Computed values

r²SCAN+rVV10 predicts that the etch step *W + *O → WO(g) (the W is an adatom, and takes O from the terrace) on W(110) with 0.9 O/nm² on the terrace (surface unit cell of 1.13 nm²) has a W-O distance at the transition state (a bond that the reaction forms) of 2.00 Å, a W-O distance at the transition state (a bond that the reaction breaks, shorter of two) of 2.13 Å, a W-O distance at the transition state (a bond that the reaction breaks, longer of two) of 4.01 Å and a lower bound on the transition state's imaginary frequency of 75 cm-1.